At the B3LYP-D4/C-PCM level, the transition state in the aqueous cleavage of the Ti-O bond of Ti(OH)3-OTi(OH)3 (a cluster model of TiO2) by OH⁻ (no further explicit waters, etchant at 1 mol/L, hydrolysis; at this point: Ti-O breaks) shows a distance between the central Ti and the leaving O of 2.862 angstrom and an abs(ν_imag) of 102 cm-1.